Simulation summary

Zr2Mo3Si4 (space group #14) | HSE06 | density of states within about 0.4 eV of the Fermi level 0.461 states/eV per atom
TaNbMo2S8 (space group #25), neutral S(i) center, 24 atoms per supercell | OFR2 | density of states within about 0.4 eV of the Fermi level 0.223 states/eV per atom
LuB2C (space group #55), Ge(C) center, on 1 of 8 sublattice sites | r2SCAN+SOC | density of states within about 0.4 eV of the Fermi level 0.173 states/eV per atom
Mg14MnGa (space group #187), neutral N(i) center, 48 atoms per supercell | r²SCAN | density of states within about 0.4 eV of the Fermi level 0.378 states/eV per atom | spin polarisation near the Fermi level -13.69 % | largest spin moment on one atom 4.381 μB
Mn3Al2Si3 (space group #2) | HSE06 | density of states within about 0.4 eV of the Fermi level 0.322 states/eV per atom | spin polarisation near the Fermi level -18.77 % | largest spin moment on one atom 3.353 μB
WMo9Ge4Si2 (space group #1), neutral W(Mo) center (site 2 of 8), 32 atoms per supercell | HSE06 | density of states within about 0.4 eV of the Fermi level 0.474 states/eV per atom
V4ZnC2S (space group #187), neutral C(S) center, 32 atoms per supercell | HSE06 | density of states within about 0.4 eV of the Fermi level 0.380 states/eV per atom
LaYGa2 (space group #123), neutral Y(Ga) center, 32 atoms per supercell | r2SCAN+SOC | density of states within about 0.4 eV of the Fermi level 0.664 states/eV per atom
Sr2MgAu3Al4 (space group #115), neutral V(Au) center (4-fold site), 30 atoms per supercell | r2SCAN+D3(BJ)-ATM | density of states within about 0.4 eV of the Fermi level 0.472 states/eV per atom
MoAl4 (space group #8) | vdW-DF2 | density of states within about 0.4 eV of the Fermi level 0.381 states/eV per atom
ordered CaMg1.5Zn0.5 (space group #166), neutral V(Mg) center, 24 atoms per supercell | HSE06 | density of states within about 0.4 eV of the Fermi level 0.535 states/eV per atom
HfMoPt4Si6 (space group #6) | PBEsol | density of states within about 0.4 eV of the Fermi level 0.275 states/eV per atom
Sr2Ag2PBi (space group #156) | PBEsol | density of states within about 0.4 eV of the Fermi level 0.140 states/eV per atom
Sc9ZrIn2 (space group #123), Hf(Sc) center (site 1 of 4), on 1 of 18 sublattice sites | PBEsol | density of states within about 0.4 eV of the Fermi level 1.352 states/eV per atom
BaCu2P4 (space group Fddd) | HSE06 | density of states within about 0.4 eV of the Fermi level 0.059 states/eV per atom
La8Ge3Se5 (space group #166), Cl(Se) center (site 1 of 3), on 1 of 10 sublattice sites | r2SCAN+D3(BJ) | density of states within about 0.4 eV of the Fermi level 0.322 states/eV per atom
WPO4F (space group C2/c) | WC | density of states within about 0.4 eV of the Fermi level 0.684 states/eV per atom
In4Bi3 (space group #148), neutral V(In) center (site 2 of 3), 28 atoms per supercell | PBEsol | density of states within about 0.4 eV of the Fermi level 0.439 states/eV per atom
Zr6PtPd (space group Pm-3), Na substituting for Zr, 1 in 24 | r2SCAN+SOC | density of states within about 0.4 eV of the Fermi level 1.063 states/eV per atom
HfZr2N3 (space group #11) | r²SCAN | density of states within about 0.4 eV of the Fermi level 0.308 states/eV per atom | shear modulus (Hill average) 156.9 GPa | Young's modulus (Hill average) 393.6 GPa | Poisson's ratio (Hill average) 0.254 | longitudinal speed of sound in a polycrystal 7.131 km/s | transverse speed of sound in a polycrystal 4.094 km/s
Ag7Cu2 (space group #148), neutral Cu(i) center, 36 atoms per supercell | r2SCAN+D3(BJ)-ATM (remark: doubtful) | density of states within about 0.4 eV of the Fermi level 0.234 states/eV per atom
V3Mo5N8 (space group #187), In(Mo) center (site 1 of 3), 6.67% In substitution | HSE06 | density of states within about 0.4 eV of the Fermi level 0.308 states/eV per atom
SrPtAu11 (space group #2), neutral V(Au) center (site 7 of 7), 26 atoms per supercell | r²SCAN | density of states within about 0.4 eV of the Fermi level 0.268 states/eV per atom
Ti5Sn3 (space group #193) | MS1 | density of states within about 0.4 eV of the Fermi level 0.803 states/eV per atom